* Si₂=N• dangling bond with added H near the polar-face Si3N4/Al0.25Ga0.75N interface, a-Si3N4, 5.4 Å from interface 1 on metal-polar Al0.25Ga0.75N(0001): HISS (remark: one site in one model; shallow levels aren't counted; a lower structure may be missing; a form with H as a separate proton is probably lower; a stable charge may be missing) equilibrium defect charge state across the full band gap of Al0.25Ga0.75N 0.00 e
* V_O–2F complex near the Al2O3/Al0.25Ga0.75N(0001) interface, 0.8 Å into amorphous Al2O3 from interface 1 (Ga face, (0001), of Al0.25Ga0.75N): HISS (remark: one site in one model; shallow levels aren't counted) equilibrium defect charge state across the full band gap of Al0.25Ga0.75N 0.00 e